{"formula": "monoclinic zirconium dioxide", "case": "Ta_Zr–Va_O complex, charge -3, on the O site with 3 Zr at 2.05 to 2.16 Å", "xc": "DFT-r2SCAN", "Bader charge of Zr (one atom 4.9 Å from the defect's centre) [e]": 2.64}